| Formula | Symmetry | Functional | Hole mobility at 600 K (AMSET) [cm²/(V s)] | (S²σ)_max for hole doping (AMSET, T = 600 K) [μW/(cm K²)] | p-type Seebeck coefficient S (10¹⁹ cm⁻³, 600 K, AMSET) [μV K⁻¹] | Peak p-type ZT at 600 K with an assumed lattice thermal conductivity | Hole drift mobility along the second-best axis at T = 600 K from AMSET [cm²/(V s)] | Intrinsic hole–polar-phonon scattering rate at 600 K [per ps] |
|---|---|---|---|---|---|---|---|---|
| zinc-blende CdS | F-43m | AMSET without the carriers' screening of phonons (r²SCAN's bands fitted to HSE06's, with spin-orbit coupling) | 7 | 15.3 | 486 | 0.55 | 7 | 251.3 |